Computed values

Ag2 Bi2 Cs1 K3 (#6) by DFT-PBE => average volume per atom 39 Å³/atom
orthorhombic PdSi by DFT (LDA) => DOS within ~0.2 eV of EF 0.231 states/eV per atom
Al5 Au1 Cu4(010) surface (#8), 6.2 Å thick film by DFT-r2SCAN => surface energy 1.3 J/m2
Sn9Si (Cm), neutral Sn vacancy (site 7 of 9), 30-atom cell, Sn-rich by DFT-r2SCAN (remark: doubtful: it includes the strain energy of another functional's geometry) => ΔEf 2.0 eV